Calculated properties

[ωB97M-V//ωB97X-D3(BJ)] gas-phase ion-pair formation e⁻ + Pd(OH)(dmap) → Pd(OH)⁻ + dmap⁺ (rearranged) + e⁻, dmap: 1-dimethylamino-2-propoxo (remark: not checked against measurements): thermochemical threshold at 0 K = 6.08 eV
[transition-state theory on rev-vdW-DF2 on r2SCAN+rVV10 geometries] amorphous GeSe2, one HF molecule (remark: not checked against measurements; a learned potential made the glass; uncertain by an order of magnitude or more; a real film may be far more permeable; in some cells a lower path may be missing, or what the saddle joins is unconfirmed, or the top is approximate, as no saddle converged): decadic logarithm of the gas permeability coefficient in mol/(m s Pa), low-concentration limit, 200 °C, median of 5 model cells = -15.4, decadic logarithm of the gas permeability coefficient in mol/(m s Pa), low-concentration limit, 400 °C, median of 5 model cells = -15.1
[r2SCAN+rVV10] bare (110)-oriented surface of rutile-structured TiO2, surface O atom (bonded to H and 2 Ti; donating an H bond to N; level with the adsorbate-free surface's top heavy atom) beside the adsorbed product of the step N2H4 → NHNH2* + H* (N2H4 dissociates at a bond to H), coverage 0.87 per nm² (remark: the product may have lower forms): O–H bond length = 0.97 Å, smallest bonded O–Ti distance = 2.01 Å, longest O–Ti bond = 2.02 Å, H···N hydrogen-bond length (as donor) = 2.27 Å
[HSE06 on r2SCAN+rVV10 geometries] antipolar orthorhombic (Pbca) Hf0.5Zr0.5O2 with La on 12.5% of the cation sites and compensating vacancies on 3.12% of the O sites, clamped to the polar phase's (001) plane at 0% biaxial strain, in its own lowest orientation, one quasi-random Hf14Zr14La4O62 cell (remark: not checked against measurements): energy relative to the polar o-phase (Pca2_1) film = 6.7 meV per formula unit
[HSE06-D3(BJ)//r2SCAN+rVV10] bare bixbyite Sc2O3(111), ligand transfer O* + SF4 → O-SF3* + F*, which hands F to a top Sc atom (originally bonded to 5 O), 1.67 nm² cell (remark: not checked against measurements; a barrierless path may exist; the ligand ends on another atom): intrinsic activation energy (relative to the adsorbed reactant) = 0.04 eV, transition-state energy relative to the separated reactants = -0.95 eV, activation energy of the reverse reaction = 0.88 eV
[ωB97M-V//ωB97X-D3(BJ)] gaseous NbCl4(OSiMe3), name: tetrachloro(trimethylsiloxo)niobium: Cl 3p character of the orbital vacated on vertical ionization = 99 %, root-mean-square radius of the orbital emptied on vertical ionisation = 2.4 Å
[DD-RSH-CAM] m-HfO2, Nb at the Hf position (Nb_Hf) (remark: less sure for a partly filled d or f shell; a charge may not be stable; this method missed its lab check): (-1/-2) thermodynamic transition level below the conduction band edge = 0.08 eV
[r2SCAN+rVV10//rev-vdW-DF2] Al(N(CH3)2)2(Me-amd) adsorbed on Al/Cu-terminated η2-CuAl(001) (axes b < c < a), Me-amd: N,N'-dimethylacetamidinate (remark: the same calculation in rev-vdW-DF2 missed its lab check): adsorption energy E_ads (negative = bound) = -3.36 eV, formation energy (reference phases: Al(s), CH4(g), NH3(g), H2(g)) = 4.40 eV
[RPBE on r2SCAN geometries] orthorhombic MoN (Pnma), Sn at the Mo position (Sn_Mo), rich limits set by the pure elements or spontaneous vacancies, ignoring other compounds (remark: not checked against measurements; the perfect host can distort, which makes this less sure): defect formation energy of dissolved Sn, Mo-rich chemical potentials, bulk Sn reference = 4.09 eV, defect formation energy of dissolved Sn, N-rich chemical potentials, bulk Sn reference = 3.65 eV
[r2SCAN+rVV10] RuCp2 adsorbed on a free monolayer of MoSe2, coverage 0.66 per nm², intact: slab deformation energy = 0.00 eV, adsorbate deformation energy = 0.00 eV, interaction energy of adsorbate and substrate frozen in their adsorbed geometries = -0.47 eV, non-local dispersion part of the adsorption energy = -0.39 eV
[optB88-vdW//rev-vdW-DF2] surface step NH3* + Cl* → NH2* + HCl* on an Rh(211) slab carrying 5.6 preadsorbed Cl atoms per nm², 1.07 nm² cell (remark: not checked against measurements): reaction energy with each species adsorbed separately = 1.14 eV
[DFT (r2SCAN)] amorphous In-Ga-Zn oxide (In:Ga:Zn = 3:2:1), Ga atom (bonded to 4 O; to 6 O without the defect; 2.55 Å from the defect) at an O vacancy (charge 0; the missing O was bonded to 1 In, 2 Ga and 1 Zn; nearest metals Ga at 1.8 Å, In at 1.8 Å, Zn at 2.5 Å, Ga at 2.5 Å and Ga at 3.5 Å) (remark: not checked against measurements; a learned potential made the glass; with the core hole its sign may differ): Ga 1s BE shift (initial state only) vs. mean Ga BE of the defect-free film = 0.53 eV, initial-state Ga 1s core-level binding energy shift relative to the same atom in the defect-free structure = 0.31 eV